First-principles data

Within r2SCAN+rVV10, Pd5AuC2 (C2) (on the lattice of NiPd5C2) is found to have a density of states N(E) averaged over approximately E$_{F}$ ± 0.2 eV of 0.297 states/eV per atom.

Hf$_{3}$Pt (Pm$\bar{3}$n, no. 223) was studied in WC, where its calculated electronic band gap equals 0.00 eV.

Ir2AgCu3Al2 (R3m) (-2% biaxial strain in the (0001) plane) was studied in optB88-vdW, where its density of states N(E) averaged over approximately E$_{F}$ ± 0.2 eV equals 0.437 states/eV per atom.

PtLi$_{7}$ (Fm$\bar{3}$m, no. 225) ((001) biaxial strain, ε = +3%) was studied in MS-B86bl (remark: doubtful: the k-mesh, or the interpolation on it, may be too coarse), where its density of states N(E) averaged over approximately E$_{F}$ ± 0.2 eV equals 0.359 states/eV per atom.

cubic In$_{2}$Ge$_{2}$O$_{7}$ was studied in HSE, where its calculated electronic band gap equals 3.17 eV. Experiment gives In2Ge2O7 (C2/m) a band gap of 4.43 eV.

Within GFN1-xTB (tight binding), rhombohedral graphite (C) ([1$\bar{1}$00] axis strained uniaxially by +1.2%) is found to have an E$_{strain}$ of 4.041 meV atom⁻¹ and a uniaxial stress (+ tensile, − compressive) of 12.57 GPa.

α-WB was studied in optPBE-vdW, where its calculated electronic band gap equals 0.00 eV. Measurements on WB (I41/amd) find a band gap of 0 eV (a metal, no gap).

Ti$_{2}$MnIn (P4/mmm, no. 123) was studied in MACE-MPA-0 (machine-learned potential) (remark: doubtful: it relaxed to a cell whose proportions differ from the given one's by over 8%), where its average volume per atom equals 16.1 Å3/atom.

Within HSE, Fe$_{3}$Pt$_{2}$Ni (C2/m, no. 12) (under 9 GPa pressure) is found to have a calculated electronic band gap of 0.00 eV.

Within MACE-MPA-0+D3(BJ) (machine-learned potential), Cs$_{2}$NpCl$_{6}$ (Fm$\bar{3}$m, no. 225) is found to have a lowest ω$_{opt}$(Γ) (< 0 if imaginary) of 44.01 cm^-1.

Within PET-OMat-S (machine-learned potential), CrMnPt$_{6}$ (P4/mmm, no. 123) is found to have an average volume per atom of 15.0 Å3/atom.

BaPbTa$_{2}$O$_{6}$ (P4/mmm, no. 123) ((001) biaxial strain, ε = -2%) was studied in MS2, where its calculated electronic band gap equals 0.00 eV.

C5H13N3O3 (P-1) (+2% biaxial strain in the (001) plane) was studied in r2SCAN+rVV10 (remark: doubtful), where its CBM effective mass equals 6.68 mₑ.

Ti$_{6}$CrAl$_{5}$ (P2/m, no. 10) was studied in r2SCAN-L (remark: doubtful: it includes the strain energy of another functional's geometry), where its formation energy per atom equals -0.34 eV per atom.

Zr$_{2}$MoGe$_{6}$ (C222, no. 21) was studied in r²SCAN, where its formation energy per atom equals -0.37 eV per atom.

Nb3Te2 (I4/mmm) (+1.5% uniaxial strain along [110], other dimensions held) was studied in LDA, where its density of states N(E) averaged over approximately E$_{F}$ ± 0.2 eV equals 0.517 states/eV per atom.